Crystal & Space group & System & Method & Remark & Result \\
\hline
rhombohedral Bi$_{2}$Te$_{3}$ & #166 & Cu interstitial & r²SCAN+rVV10 with HSE06 band edges & a lower state may be missing; this method missed its lab check & upper limit of the stable charge-state range 1 e; lowest value of q among the stable charge states 0.00 e \\
gas-phase reaction Ru(CO)4(PH3) → Ru(CO)4 + PH3 & - & - & PBE0-D3(BJ) & - & d$_{reactant}$(Ru-P), leaving ligand 2.334 angstrom; overall Wiberg-Mayer bond order between the leaving ligand and the rest of the complex 0.41; k$_{rel}$ (relaxed force constant) of the bond undergoing dissociation 144 N/m; q$_{Bader}$(leaving ligand) in the reactant 0.17 e; non-ZPE-corrected dissociation energy to fragments in their unrelaxed geometries 155 kJ mol⁻¹ \\
V_O with added H near the a-HfO$_{2}$/a-InGa$_{3}$Zn$_{2}$O$_{8}$ interface & - & z = 1.4 Å into amorphous InGa$_{3}$Zn$_{2}$O$_{8}$, with z = 0 at interface 1 & DFT-HSE06 & one site in one model; includes a wider rearrangement of the stack; a lower structure may be missing; the passivant doesn't stay bonded at the defect; its depth differs with its charge; not checked against measurements & binding energy of H relative to interstitial H at 4.9 Å into the amorphous InGa$_{3}$Zn$_{2}$O$_{8}$, positive for bound, E$_{F}$ at the a-InGa$_{3}$Zn$_{2}$O$_{8}$ VBM -0.36 eV; energy to release H to an interstitial site 4.9 Å into amorphous InGa$_{3}$Zn$_{2}$O$_{8}$, Fermi level at mid-gap of amorphous InGa$_{3}$Zn$_{2}$O$_{8}$ -0.36 eV; binding energy relative to interstitial H 4.9 Å into amorphous InGa$_{3}$Zn$_{2}$O$_{8}$, bound positive, Fermi level at the amorphous InGa$_{3}$Zn$_{2}$O$_{8}$ conduction band edge -0.36 eV \\
hexagonal B$_{2}$Zr & #191 & Al impurity, chemical-potential range limited by precipitation of the pure elements or by vacancies forming spontaneously, without other compounds as competing phases & optB86b-vdW on r²SCAN geometries & the same calculation in r2SCAN missed its lab check; may not be converged with the cell's size; this route is in doubt & Q (V_Zr mechanism, equilibrium, Zr-rich, from the most stable site) 12.04 eV; activation energy for Zr-vacancy-mediated diffusion at equilibrium under B-rich conditions, referenced to the most stable site 7.11 eV \\
clean monoclinic HfO2(-111) substrate after Mo(CO)6 adsorption & - & molecularly adsorbed at 0.76 per nm² & r²SCAN+rVV10 & - & shortest interfacial O-Hf bond, adsorbate O to substrate Hf 2.19 angstrom; shortest interfacial C-O bond, adsorbate C to substrate O 1.33 angstrom; maximum change in Mo–C bond length upon adsorption 0.150 angstrom; maximum change in C–O bond length upon adsorption 0.132 angstrom \\
NO_ads → N_ads + O_ads on CoSi$_{2}$(110), Co/Si-terminated & - & - & RPBE//rev-vdW-DF2 & not checked against measurements & Δ$_{r}$E for separately adsorbed species -2.36 eV \\
erbium-doped wurtzite AlN (16.7% of cation sites) & - & fully relaxed, one Al$_{40}$Er$_{8}$N$_{48}$ SQS, uniform switching through the layered hexagonal (P6_3/mmc) structure & HSE06 on r²SCAN+rVV10 geometries & not checked against measurements & activation barrier for ferroelectric switching 229.3 meV per formula unit \\
reaction AlH2(Me-amd)* → AlH2* + Me-amd* on Al-terminated RuAl(100) & - & Me-amd: N,N'-dimethylacetamidinate & optB88-vdW//rev-vdW-DF2 & the same calculation in rev-vdW-DF2 missed its lab check; the saddle is mainly another motion than the bond's breaking & activation energy from the adsorbed reactant 0.56 eV; apparent activation energy relative to the gas-phase reactant -1.93 eV \\